First-principles data

## Pd diffusion along the Σ11 [11̄0] symmetric tilt boundary with a (113) boundary plane in fcc Rh
r²SCAN results
remark: this method missed its lab check
E_segr vs the solute in its ground-state site in bulk Rh (<0 = bound): -0.17 eV